First-principles data

According to r2SCAN with spin–orbit coupling, D03 AlCu3 (remark: The undoped crystal's own electrons and holes change the coefficient by 10 μV/K or more up to 10²¹ per cm³ at 300 K, up to 10²¹ at 600 K and up to 10²¹ at 900 K, and the second set's often at heavier doping and lower temperature too. Those values hang on the overlap, and on giving electrons and holes the same relaxation time. r2SCAN can close a real gap) has a undoped Seebeck coefficient (300 K) of 0 μV/K, a undoped Seebeck coefficient (600 K) of 0 μV/K and a undoped Seebeck coefficient (900 K) of 0 μV/K. At the r2SCAN+rVV10 and r2SCAN level, In5CuSe4S4 (P-42m, tetragonal) (remark: signs depend on the cell's orientation) shows a piezoelectric stress coefficient (e14) of -0.36 C/m² and a piezoelectric stress coefficient (e36) of -0.25 C/m².